Simulation summary

r²SCAN+D3(BJ) gives the neutral V_S defect (site 3 of 7) in monoclinic ordered WSe₀.₂₅S₁.₇₅ (space group Cm, no. 8) (simulation box of 24 atoms) a calculated largest spacing between adjacent energy levels near the Fermi level of 0.462 eV and a calculated HOMO-LUMO gap of 0.462 eV.
hybrid DFT (HSE06) gives the neutral Mo_W defect (next to 4 S and 2 Se) in monoclinic Mo₂S₅Se₃W₂ (space group Pm, no. 6) (simulation box of 24 atoms) a calculated largest spacing between adjacent energy levels near the Fermi level of 1.319 eV and a calculated HOMO-LUMO gap of 1.319 eV.
AM05 gives the neutral V_Zr defect (8-fold site) in tetragonal GeO₈Zr₃ (space group I4̄2m, no. 121) (simulation box of 24 atoms) a calculated largest spacing between adjacent energy levels near the Fermi level of 3.852 eV and a calculated HOMO-LUMO gap of 0.000 eV.
hybrid DFT (HSE06) predicts that the neutral Sb_P defect in monoclinic Al₆As₃P₂Sb (space group Cm, no. 8) (simulation box of 36 atoms) has a calculated largest spacing between adjacent energy levels near the Fermi level of 1.808 eV and a calculated HOMO-LUMO gap of 1.808 eV.
HSE06@PBE gives the neutral As_Ga defect (next to 4 Sb) in orthorhombic AlAsGa₂Sb₂ (space group Imm2, no. 44) (simulation box of 30 atoms) a calculated largest spacing between adjacent energy levels near the Fermi level of 0.493 eV and a calculated HOMO-LUMO gap of 0.493 eV.
hybrid DFT (HSE06) predicts that orthorhombic MoSe₃TeW (space group Imm2, no. 44) has a calculated largest spacing between adjacent energy levels near the Fermi level of 1.126 eV and a calculated HOMO-LUMO gap of 1.126 eV.
DFT (r2SCAN) predicts that rhombohedral Al₂GaIn₂P₅ (space group R3m, no. 160) has a calculated largest spacing between adjacent energy levels near the Fermi level of 1.531 eV and a calculated HOMO-LUMO gap of 1.531 eV.
RPBE predicts that rhombohedral ordered KCl₀.₅Br₀.₅ (space group R3̄m, no. 166) has a calculated largest spacing between adjacent energy levels near the Fermi level of 5.120 eV and a calculated HOMO-LUMO gap of 5.120 eV.
DFT-PBEsol predicts that GaAlInP2As (space group Cm) has a calculated largest spacing between adjacent energy levels near the Fermi level of 0.963 eV and a calculated HOMO-LUMO gap of 0.963 eV.
DFT (r2SCAN) predicts that a neutral Sc vacancy in Sc3InN4 (space group Pm-3m) (32-atom cell) (remark: doubtful: the moment doesn't fit the electron count, so bands are partly filled on this k-mesh) has a calculated largest spacing between adjacent energy levels near the Fermi level of 0.961 eV and a calculated HOMO-LUMO gap of 0.000 eV.
DFT-PBEsol gives the Fe_Ti defect in orthorhombic CaO₆SrTi₂ (space group Cmcm, no. 63) (doped with 25% iron) (remark: doubtful) a calculated largest spacing between adjacent energy levels near the Fermi level of 0.284 eV.
HSE06@PBE predicts that coesite (O₂Si) (space group C2/c, no. 15) has a calculated largest spacing between adjacent energy levels near the Fermi level of 7.702 eV and a calculated HOMO-LUMO gap of 7.702 eV. When O2Si (quartz, P3121) is measured, the band gap is 9.0 eV (approximate).